Crystal; Symmetry; Case; Functional; Result
TaVNi₆; Cmmm, #65; -; PET-OMAD-S (machine-learned potential); lowest q = 0 optical phonon frequency ν_opt (minus sign if imaginary) 121.1 1/cm
Cs₃NaMoWO₈; P3m1, #156; -1% biaxial strain parallel to (0001); PBEsol; "lowest q = 0 optical phonon frequency ν_opt (minus sign if imaginary) 32.28 1/cm; mean high-frequency relative permittivity 2.937; directionally averaged long-wavelength refractive index 1.714; birefringence Δn (n_e − n_o) 0.037"
Cd3Hg2Se5; I-4m2; +2% uniaxial strain along [100]; Stillinger-Weber (force field); lowest q = 0 optical phonon frequency ν_opt (minus sign if imaginary) 43.46 1/cm
Sc₂Mn₂Ni₃Ru; Fmmm, #69; -; r²SCAN; lowest q = 0 optical phonon frequency ν_opt (minus sign if imaginary) 83.01 1/cm
Au₂InAlTe₄; I-4, #82; -; r²SCAN; lowest q = 0 optical phonon frequency ν_opt (minus sign if imaginary) 16.60 1/cm
ScZnAlO4; R3m; -2.4% uniaxial strain along [0001]; PBEsol; "lowest q = 0 optical phonon frequency ν_opt (minus sign if imaginary) 109.8 1/cm; lattice thermal conductivity (κ_xx + κ_yy + κ_zz)/3 at 300 K 15.01 W m⁻¹ K⁻¹; lattice thermal conductivity κ_⊥ (normal to c) at 300 K 17.71 W m⁻¹ K⁻¹; κ_L along the c axis at 300 K 9.620 W m⁻¹ K⁻¹; mean phonon thermal conductivity κ_ph at 300 K, excluding phonon-isotope scattering 15.26 W m⁻¹ K⁻¹"
MgSnS₃; R-3, #148; -; rVV10; lowest q = 0 optical phonon frequency ν_opt (minus sign if imaginary) 75.67 1/cm
Mg2BN2Br; C2/c; -; HSE06; lowest q = 0 optical phonon frequency ν_opt (minus sign if imaginary) 63.31 1/cm